Calculated properties

compound; symmetry; case; method; result
Ca₆Pd₂Ge; P31m, no. 157; neutral vacant Pd site, periodic cell with 27 atoms; r2SCAN meta-GGA; N(E) within ~0.4 eV of EF 0.570 states/eV per atom
RhCo₅Ni₂; Pmmn, no. 59; -; PET-OMat-S (machine-learned potential); lowest Γ-point phonon frequency excluding acoustic modes (imaginary reported as negative) 86.12 1/cm